At the r²SCAN level, Mg2Cd2Zn4Te3Se5 (Pm) shows a cell volume per atom of 27.4 Å^3/atom.